According to ωB97X-D3(BJ), the gas-phase conversion of SnCl4 to Sn(CH3O)Cl3 via protonolysis by CH3OH with release of HCl has a newly formed Sn–O bond distance in product 1 of 1.92 Å, a BO_Mayer(Sn–O) of the new bond in product 1 of 0.96, a Hirshfeld charge of Sn in the first product of 0.62 e, a new H–Cl bond length in the second product of 1.28 Å and a Mayer's bond order for the new hydrogen-chlorine bond in the second-listed product of 0.99.